Calculated properties

1. MgGa₂Te₂Se₂ (C2, No. 5): r2SCAN+rVV10 shifted to the HSE06 gap principal index of refraction at λ = 589 nm with vibration direction 57° from c 2.88, index of refraction for b-polarized light (589 nm) 2.89, principal refractive index at 589 nm (13° from a) 2.98
2. KBa₄Bi₃O (I4/mcm, No. 140): r2SCAN+rVV10 nearest-neighbour Ba–O distance 2.54 Å, NN Bi–Bi separation 3.06 Å, nearest-neighbour K–Bi distance 3.58 Å, nearest-neighbour Ba–Bi distance 3.61 Å
3. RbPt₃ (Pmmn, No. 59): r2SCAN volume per atom 27.0 Å3/atom
4. HfCu₅Al₇ (Imm2, No. 44): r2SCAN volume per atom 14.1 Å3/atom